{"compound": "amorphous Al₂O₃ surface bearing 7.2 OH groups per nm²", "system": "reaction B2H6 → B2H6* (in which its B-H bond parts), cell footprint 1.11 nm²", "method": "HSE06-D3(BJ)//r²SCAN+rVV10", "remark": "not checked against measurements; one patch of a glass that a learned potential made; other bonds change too; the slab has a lower form", "ΔE_rxn (separated reactants → adsorbed products) [eV]": -0.98}